First-principles data

hafnium tin sulfide Hf3SnS8 (space group #10) | HSE06+D3(BJ) | m_e* 0.42 m0
Ta4Mo5 (space group I4/mmm), (110) surface, 6.8 Å film | EAM (force field) | surface formation energy 2.2 J m⁻²